First-principles data

Rb2RuO2Cl4 [I4/mmm] | DFT (r2SCAN) (remark: without LO-TO splitting) | highest phonon wavenumber at q = 0 (without LO–TO splitting): 911 cm-1
tetragonal LaTa₂Ir₂ [I4/mmm] | hybrid DFT (HSE06) | compression modulus: 164 GPa